| compound | system | functional | result |
|---|---|---|---|
| gaseous GeF3 | name: trifluorogermyl radical | ωB97M-V//ωB97X-D3(BJ) | proportion of Ge 4s character in the extra electron's orbital in the optimised anion structure 40 %; proportion of F 2p character in the extra electron's orbital in the optimised anion structure 34 %; proportion of Ge 4p character in the extra electron's orbital in the optimised anion structure 21 %; proportion of the added electron's orbital lying outside the occupied shells of the free atoms at the optimized anion geometry 4 %; rms radius of the added electron's orbital at the anion equilibrium geometry 1.7 Å |
| gaseous GeF2(OH)2 | name: difluorodihydroxygermane | ωB97M-V//ωB97X-D3(BJ) | proportion of Ge 4s character in the extra electron's orbital in the optimised anion structure 32 %; proportion of Ge 4p character in the extra electron's orbital in the optimised anion structure 24 %; proportion of F 2p character in the extra electron's orbital in the optimised anion structure 20 %; proportion of O 2p character in the extra electron's orbital in the optimised anion structure 14 %; proportion of the added electron's orbital lying outside the occupied shells of the free atoms at the optimized anion geometry 6 %; rms radius of the added electron's orbital at the anion equilibrium geometry 1.8 Å |